Computed values

1. SrNiAl₂ (R3̄m), Ga incorporated on the Al sublattice (Ga_Al), 1 in every 16 substituted: BEEF-vdW (remark: doubtful: it includes the strain energy of another functional's geometry) energy of substitution -0.13 eV
2. RhPt₃ (I4/mmm), Ir incorporated on the Rh sublattice (Ir_Rh), 1 in every 8 substituted: GGA-PBEsol energy of substitution 0.29 eV